Within transition-state theory on ωB97M-V//r2SCAN+rVV10, the reaction O-H* + Hf(NMe2)4 → O-Hf(NMe2)3* + HNMe2 (Hf(NMe2)4 = tetrakis(dimethylamido)hafnium) at a full inhibitor layer of 1,3-diisopropylimidazol-2-ylidene (bound by IiPr + H* → C9H17N2*; 0.7 per nm²) on amorphous SiO2 with 4.1 OH per nm² (1.45 nm² cell, gas at 10 Pa) (remark: not checked against measurements; one patch of a glass that a learned potential made; the slab has a lower form; with estimated vibrations) is found to have a Arrhenius activation energy of desorption of the gaseous product (250 °C) of 0.55 eV and a log10 of the rate constant of desorption of the gaseous product in s⁻¹ (250 °C) of 11.5. Within r2SCAN-D4//ωB97X-D3(BJ), the gas-phase dissociation La(tBu)Cl2 → La(tBu)Cl + Cl (remark: not checked against measurements) is found to have a bond dissociation energy at 0 K of 5.34 eV. Within PBEsol ΔSCF on r2SCAN+rVV10 geometries, a C atom (bonded to H, 2 C and Co; one of 9 alike) of intact adsorbed CoCp2 on (2×2)-O/Ru(0001) (0.25 ML, hcp hollow) (at a coverage of 0.99/nm²) (remark: not checked against measurements; the hole is probably overscreened in this small cell) is found to have a core-level C 1s binding-energy shift (relative to C bonded to 4 H in gaseous CH4, after adding the adsorbate-free surface's work function) of -0.20 eV. Within B2GP-PLYP-D3(BJ)//ωB97X-D3(BJ), gaseous InBrI (name: bromoiodoindium) (remark: not checked against measurements) is found to have a vertical ionization energy of 8.32 eV, an adiabatic ionization energy of 7.56 eV and an adiabatic electron affinity of 3.29 eV. Within r2SCAN on r2SCAN+rVV10 geometries, the reaction Si-Si + H2O → Si-OH + H-Si of one molecule with one Si-Si bond in hydrogenated silicon-rich silicon nitride (SRN, a-SiN:H, H atomic fraction 13%) represented by Si$_{52}$N$_{56}$H$_{16}$ (at one representative 2.5 Å bond, attacked Si coordinated to 3 N and 1 Si, leaving Si coordinated to 3 N and 1 Si at 81°, 109° and 133° to that bond) (remark: barely checked against measurements; the glass is a bond-switching model; probably about 0.2 eV too low, to judge by coupled cluster on molecules; the attacked bond doesn't fully break) is found to have a transition-state energy (relative to the free gas and the empty glass) of 1.70 eV and an activation barrier (from the molecule's lowest state beside the bond) of 2.22 eV. Within rev-vdW-DF2, the band of the Si-C stretch of CH3 bonded to Si (mixed with the wag of SiH2 bonded to C and Si; one mode per cell) at the reacting site after the step SiH3CH3(g) → SiH2CH3* + H* (at two bonded surface atoms (bare Si and bare Si)) on otherwise H-covered Si(110) (1.3 nm² cell) (remark: the product may have lower forms) is found to have a harmonic wavenumber of 683 cm-1. Within r2SCAN+rVV10//rev-vdW-DF2, gaseous ZnCl2 in the saturated vapor over solid ZnCl2 (framework structure, space group Pna21, 4 formula units per primitive cell) (remark: the same calculation in rev-vdW-DF2 missed its lab check on differences between like compounds; melting and decomposition are ignored) is found to have a mole fraction (at the temperature where the vapor pressure is 1 Torr) of 0.98. Within optB88-vdW//rev-vdW-DF2, the Rh(C$_2$H$_5$)F$_3$* fragmentation step giving RhF$_3$* + C$_2$H$_5$* on a RhAl(110) slab with an Al/Rh mixed termination (remark: this method puts whole depositions too far uphill) is found to have a reaction energy (each species adsorbed separately) of 1.34 eV. The B interstitial in 4H-carborundum (μ$_{tot}$(q = +1) = 0 μB, μ$_{tot}$(q = 0) = 1 μB, q = +1 in a metastable atomic configuration) was studied in HSE06 (remark: one charge is never the lowest (negative U); such energies were too low in their lab check), where its vertical emission energy if radiative (electron capture at charge +1) equals 0.66 eV, its vertical photoionization energy (electron release from charge 0) equals 1.66 eV, its vertical emission energy if radiative (hole capture at charge 0) equals 1.48 eV and its vertical photoionization energy (hole release from charge +1) equals 2.48 eV. Within r2SCAN+rVV10 on rescaled PBEsol geometries, the step edge parallel to [001] between (110) terraces of Cu (copper) [Fm-3m] (non-reconstructed (210) vicinal slab, 1 ML step height, 3.8 Å terrace width) (remark: this method missed its lab check) is found to have a step formation energy per period of 176 meV and a step formation energy per length of 49.4 meV/Å. Mo(CO)6 adsorbed on a full inhibitor layer of 1,3-dimethylimidazol-2-ylidene (bound by IMe → C5H7N2* + ½ H2; 3.4 per nm²), less one molecule per cell, on pristine W(110) (cell footprint 1.48 nm²) was studied in r2SCAN+rVV10 (remark: not checked against measurements; the adsorbed molecule has taken so much charge that it has all but reacted), where its molecular adsorption energy (negative if bound) equals -4.54 eV. Within r2SCAN on HSE06 geometries, the O-Si pair ($\mathrm{O_{i}}$–$\mathrm{Si_{N}}$) in β-trisilicon tetranitride [P6$_3$/m] (charge 0, spin 1/2, on the N site with 3 Si at a mean 1.74 Å, about C1 symmetry, nucleus: Si with 4 N at 1.71 to 1.74 Å, 3.44 Å from the atom with the most spin) (remark: this charge is never the stable one; the isotropic part lacks core polarization) is found to have an isotropic ²⁹Si hyperfine coupling a of -5.66 MHz and an axial ²⁹Si hyperfine coupling b (A∥ = a + 2b) of -0.40 MHz.